Computed values

formula  space group  method  net magnetic moment μ [μ_B/atom]
(SOF3)(BF4)  R3, no. 146  HSE06+D3  0.0
Y4GeSi3O14  Pm, no. 6  r2SCAN meta-GGA  0.0
HfVTe  P4/nmm, no. 129  r2SCAN meta-GGA  0.0
FeCrF6  R-3  r2SCAN+U  0.2
Ta3WNi4B4  Pmn21  r2SCAN meta-GGA  0.0
NiAs-type vanadium monotelluride  -  r2SCAN meta-GGA  0.0
MgNb2B6  P6/mmm, no. 191  r2SCAN meta-GGA  0.0
SrTh3Si8  P6/mmm, no. 191  r2SCAN meta-GGA  0.0